Computed values

Task: estimate the LAK on r2SCAN geometries result for a Zn atom (bonded to 3 O at 1.82 to 2.02 Å) in underdense amorphous InGaZnO4 of density 4.75 g/cm³ (pristine, quenched model 8) (remark: such values missed their lab check; a learned potential made the glass).
Answer: ⁶⁷Zn NQCC (C_Q) 54.5 MHz

Q: What does PBE0-D3(BJ)/SMD//B3LYP-D4 with no outer waters give for inner-sphere complex formation in water ([Y(H2O)8]³⁺ + Cl⁻ ⇌ [YCl(H2O)7]²⁺ + H2O) (remark: the same calculation in ωB97M-V/SMD missed its lab check; the method's mean absolute error on like measurements is 8.8 log units)?
A: The log10 of the stability constant at 25 °C is 6.2.

Task: estimate the rev-vdW-DF2 result for Cu adatoms on a Cu(111) slab (slab area 0.9 × 10⁻¹⁴ cm² per cell) (remark: not checked against measurements; lies above a mixture of thinner and denser layers in rev-vdW-DF2).
Answer: ΔE_f per adsorbate at 20.0 nm^-2 vs. Cu(s), mean 0.20 eV

Q: What does ωB97M-V//ωB97X-D3(BJ) give for gaseous SiPhF (name: fluoro(phenyl)silicon) (remark: not checked against measurements)?
A: The adiabatic electron affinity is 0.73 eV.

Q: What does harmonic transition-state theory on RPBE//rev-vdW-DF2 give for the surface reaction SiH3I* → SiH3* + I* on the Si-terminated PtSi(011) surface (axes b < a < c) (remark: the reactant is unbound in this method, so this means little)?
A: The log10 of the rate constant of the forward reaction in s⁻¹ at 200 °C is 9.5, the log10 of the rate constant of the forward reaction in s⁻¹ at 300 °C is 9.9 and the log10 of the rate constant of the forward reaction in s⁻¹ at 400 °C is 10.3.

Task: estimate the r2SCAN+rVV10 result for the reaction O-H* + Hf(MeCp)2Me2 → O-Hf(MeCp)Me2* + MeCpH (Hf(MeCp)2Me2 = dimethylbis(methylcyclopentadienyl)hafnium) on amorphous Al2O3 with 7.2×10¹⁴ OH/cm² (2.22 nm² of surface per supercell) (remark: not checked against measurements; one patch of a glass that a learned potential made; the slab has a lower form).
Answer: reaction energy from the separated reactants to the adsorbed products -0.94 eV, reaction energy from the separated reactants to the separated products -0.30 eV and E_des of the gaseous product 0.63 eV

Q: What does rev-vdW-DF2//r2SCAN+rVV10 give for a rearranged form of amorphous HfO2 with F, after replacing 2.5 O per nm² by 2 F each (1.20 nm² cell) (remark: a rebuilt layer, which a real surface needn't reach; one patch of a glass that a learned potential made; the slab may be too thin)?
A: The modification-induced vacuum level shift, measured against the potential deep inside the slab is 0.40 eV.

Task: estimate the ωB97X-D3(BJ) result for gaseous SrMe⁺ (singlet, cation of: methylstrontium).
Answer: ZPE correction 0.913 eV, lowest harmonic vibrational frequency 478 cm-1 and highest harmonic frequency 3075 cm-1

Task: estimate the r²SCAN result for the asymmetric 41.0° grain boundary (1 -11 7)/(3 -3 1) (Σ57) in fcc Ir.
Answer: distance from the center of the largest interstitial hole to the nearest nucleus 2.20 angstrom

Q: What does a collision-limit estimate on PBE0-D3(BJ) give for the gas-phase reaction SiMe(OMe)3 → SiMe(OMe)2 + OMe (remark: not checked against measurements)?
A: The log10 of an upper bound on the high-pressure rate constant in s⁻¹ at 200 °C is -33.7, the log10 of an upper bound on the high-pressure rate constant in s⁻¹ at 300 °C is -24.5 and the log10 of an upper bound on the high-pressure rate constant in s⁻¹ at 400 °C is -18.0.

Q: What does GGA-PBEsol give for Pt randomly substituted for Ni in nickel monosilicide (Pnma) (12% of Ni sites, equivalent to 6.2 per 100 total lattice sites)?
A: The volumetric mass density is 7.05 g/cc and the volume dilatation referred to a perfect lattice of as many sites (uncertain by no less than 0.5 percentage points) is 3.4 %.

Task: estimate the LAK on r2SCAN geometries result for a Zn atom (bonded to 4 O; 3.49 Å from the defect) at an O vacancy holding one H (charge +1; as H on metal; the missing O was bonded to 1 In and 3 Zn; nearest metals Zn at 1.9 Å, In at 2.1 Å, Zn at 2.3 Å, Zn at 2.8 Å and Zn at 3.2 Å) in amorphous In-Zn-O with In:Zn = 1:3 (remark: such values missed their lab check; a learned potential made the glass).
Answer: ⁶⁷Zn NQCC (C_Q) 29.4 MHz

Task: estimate the PBE0-D3(BJ)//ωB97X-D3(BJ) result for gaseous CH3F (name: fluoromethane).
Answer: VIE 12.97 eV and adiabatic ionisation energy 12.16 eV

Q: What does r2SCAN+rVV10 give for ZrO2 in the polar orthorhombic Pca2_1 structure with Ga replacing 6.25% and Sc replacing 6.25% of the cations, charge-balanced by vacancies on 3.12% of the O sites (zero stress, single Zr28Ga2Sc2O62 SQS, single domain, axis 1 ∥ long axis, axis 3 ∥ P (fluorite reference)) (remark: not checked against measurements; the polar phase is strongly distorted)?
A: The 31 component of the piezoelectric stress tensor e is -1.52 C/m², the 32 component of the piezoelectric stress tensor e is -2.75 C/m², the 15 component of the piezoelectric stress tensor e is -0.13 C/m² and the 24 component of the piezoelectric stress tensor e is 0.96 C/m².

Task: estimate the HSE06 ΔSCF on r2SCAN+rVV10 geometries result for a C atom (in C2H5Zn; bonded to 3 H and C) of reacted ZnEt2 (split into C2H5Zn (on Ge) and C2H5 (on Ge)) on bare Ge(100), with buckled dimers (p(2×2)) (coverage 0.78 per nm²) (remark: not checked against measurements; other products may be lower).
Answer: core-level C 1s binding-energy shift (relative to C bonded to 3 H and C in gaseous ZnEt2) -1.30 eV

Q: What does r2SCAN+rVV10 give for the reaction PH2C(CH3)3(g) → PHC(CH3)3* + H* (dissociative adsorption) at two bonded surface atoms (bare Si and bare Si) on otherwise H-covered Si(110) (1.25 nm² cell) (remark: this method missed its lab check on barriers)?
A: The transition-state energy relative to the adsorbed state is 0.72 eV, the E_TS − E(separated reactants) is -0.85 eV and the reverse barrier is 1.34 eV.

Task: estimate the HSE result for the C_S–V_S complex with the vacancy across the layer in free-standing monolayer 2H-MoS2 (remark: not checked against measurements).
Answer: formation energy when neutral (from graphite and α-S) 5.57 eV

Task: estimate the r²SCAN result for an N dangling bond (backed by three Ga) with added H near the interface of SiO2 on the polar faces of GaN (1.1 Å into the GaN from interface 2, the N face, (000-1), of GaN against SiO2) (remark: one site in one model; this method missed its lab check).
Answer: N–H separation at charge state 0 1.025 angstrom, N-H stretch harmonic vibrational frequency in the 0 charge state 3370 cm-1, N-H stretching-mode wavenumber including anharmonicity, charge state 0 3214 cm-1, harmonic N–²H stretching frequency, charge state 0 2463 cm-1 and anharmonic N-deuterium stretching vibrational frequency in the 0 charge state 2379 cm-1

Q: What does binary-encounter-Bethe (BEB) theory on Hartree-Fock orbitals with an ωB97M-V threshold give for gaseous MoClBr3 (name: tribromochloromolybdenum) (remark: not checked against measurements; Hartree-Fock's electronic state may differ from DFT's)?
A: The peak electron-impact TICS is 18.2 Å² and the position of the maximum in the electron ionisation cross-section is 67 eV.

Task: estimate the r2SCAN-D4//ωB97X-D3(BJ) result for the gas-phase dissociative electron attachment e⁻ + ZrI → Zr⁻ + I (remark: not checked against measurements; includes a large, rough spin-orbit shift; a ground state's spin is unsure; an atom's spin-orbit lowering may be too small).
Answer: thermochemical reaction threshold ΔE(0 K) 2.99 eV

Q: What does ωB97M-V//ωB97X-D3(BJ) give for W(CO)3(N2) → W(CO)2(N2) + CO (gas phase) (remark: not checked against measurements)?
A: The BDE at 0 K is 2.37 eV.

Q: What does RPBE on r2SCAN geometries give for amorphous WN with one W atom replaced by Rh (sample mean, one value per site) (remark: not checked against measurements; a learned potential made the glass; some hops end in hardly any well; some hops differ from the host atom's; sites were chosen for an easy hop of the host's atom)?
A: The activation energy of the vacancy hop relative to that of W itself (difference in barriers minus vacancy binding) is -0.18 eV.

Q: What does HSE give for In on Hf's site in HfZrO4 (P-1) (an ordered alloy) (remark: not checked against measurements)?
A: The upper limit of the stable charge-state range is 2 e and the lowest stable charge state is -1 e.

Task: estimate the r2SCAN with a full core hole result for an O atom (neighbours Zn at 1.90 Å (which has 4 O), Zn at 2.03 Å (5 O), In at 2.19 Å (5 O), In at 2.29 Å (5 O)) in amorphous In-Ga-Zn oxide (In:Ga:Zn = 3:1:2) (defect-free, quenched sample 1, 1 eV broadening, energy scale calibrated to ZnO's measured peak) (remark: not checked against measurements; a learned potential made the glass).
Answer: maximum cross-section σ_max of the 1st of 3 O K-edge absorption peaks 1.08 Mb, oxygen K-edge photoabsorption cross section at peak 2 of 3 0.64 Mb and O K-edge XAS peak height (absolute cross section, 3rd of 3 peaks) 0.42 Mb

Task: estimate the PBE0-D3(BJ)//ωB97X-D3(BJ) result for the product complex (PC) for Pt(CH2CHCH2)2 + N2H4 → Pt(CH2CHCH2)(NH2NH) + CH3CHCH2 (protolysis, gas phase) (2S+1 = 1) (remark: not checked against measurements).
Answer: enthalpy relative to the separated reactants at 298 K -2.0 kJ/mol

Q: What does LAK on r2SCAN geometries give for an In atom (bonded to 5 O and 1 H; to 5 O without the defect; 2.13 Å from the defect) at interstitial H (charge -1; as H on metal; nearest metals In at 1.7 Å, In at 2.1 Å, Zn at 2.5 Å, In at 3.2 Å and In at 3.4 Å) in amorphous mixed oxide of indium, gallium and zinc in the atomic proportions 2:1:1 (remark: such values missed their lab check, which had only other elements; a learned potential made the glass; usually not the lowest form at this charge; includes a lasting rearrangement of the glass)?
A: The ¹¹⁵In NMR quadrupolar coupling parameter C_Q is 296 MHz.

Q: What does PBE0-D3(BJ) on r2SCAN+rVV10 geometries give for the reaction Si-Si + HF → Si-F + H-Si of one molecule with one Si-Si bond in amorphous SiO_x network with stoichiometry x = 1.5 (represented by Si44O66) (for one 2.32 Å bond taken as typical, between an attacked Si with 3 O and 1 Si nearest neighbours and a leaving Si with 2 O and 2 Si at 97°, 109° and 130° to the bond) (remark: the same calculation in r2SCAN+rVV10 missed its lab check on reaction energies; the glass is a bond-switching model)?
A: The Δ_rE relative to the infinitely separated molecule and glass, negative if exoergic is -0.32 eV.

Task: estimate the r2SCAN ΔSCF on r2SCAN+rVV10 geometries result for a Si atom (bonded to 4 F, and to N of the surface) of intact adsorbed SiF4 on bare, unpassivated (100) TiN (at a coverage of 0.86/nm²) (remark: not checked against measurements).
Answer: Si 2p3/2 binding energy shift relative to Si bonded to 4 F in gas-phase SiF4, with the work function of the adsorbate-free surface added -4.98 eV, silicon 2p3/2 chemical shift (initial-state part, relative to silicon bonded to 4 F in SiF4 vapour, after adding the work function of the surface without adsorbates) -1.30 eV and final-state (FS) term of the Si 2p3/2 CLS (ref. Si bound to 4 F in SiF4 gas, adsorbate-free surface WF added) -3.68 eV

Q: What does r²SCAN give for interfacial O in the Ir(111)/Ti-TiN(111) coincidence interface (Ti-terminated TiN) (substituting for Ir on the interface plane, one solute atom per 1.02 nm², matched at 16:13 surface cells, rotated by 13.9°, TiN strained by 0.8% and 0.8%) (remark: not checked against measurements; an idealized interface, with no sites tried inside the TiN; the solute relaxes over 1 Å off that site)?
A: The E_seg vs. substitutional solute in bulk Ir (E_seg < 0: segregation favored) is -2.75 eV.

Task: estimate the PBEsol on r2SCAN geometries result for 1/3[-12-10](10-10) slip in hafnium metal (P6_3/mmc) (2% in-plane biaxial compression) (remark: not checked against measurements).
Answer: unstable stacking fault energy γ_usf with relaxation only normal to the slip plane 231 mJ/m²

Q: What does HSE06 on r2SCAN+rVV10 geometries give for rock salt AlN with In on 4.17% of the cation sites (stress-free, one quasi-random Al46In2N48 cell) (remark: this method missed its lab check)?
A: The calculated electronic band gap (counting any defect levels) is 5.8 eV.

Task: estimate the LC-ωPBE-D3(BJ)/SMD//B3LYP-D4 with no outer waters result for the aqueous equilibrium [Co(H2O2)(O2)(H2O)4]⁺ + HO2⁻ ⇌ [Co(HO2)(H2O2)(O2)(H2O)3] + H2O (ligand, in any protonation state: peroxide) (remark: the same calculation in ωB97M-V/SMD missed its lab check; the method's mean absolute error on like measurements is 8.8 log units; a ligand is largely a radical, so the oxidation state is only formal).
Answer: log10 of the stability constant at 25 °C 10.5